Q: What does DFT (r2SCAN) give for the thorium antimonide ThSb [Pm-3m, #221]?
A: The shear modulus μ is 40 GPa and the elastic modulus is 102 GPa.

Task: estimate the r2SCAN+U+rVV10 result for the nickel iron chloride NiFe2Cl6 [P2/m, #10].
Answer: E_form -0.98 eV/atom

Task: estimate the DFT (r2SCAN) result for the lanthanum chromium boride La2Cr2B3 [P6/mmm, #191].
Answer: E_form -0.20 eV/atom

Task: estimate the hybrid DFT (HSE06) result for B34O9S28 [R3, #146].
Answer: calculated min. direct gap 3.47 eV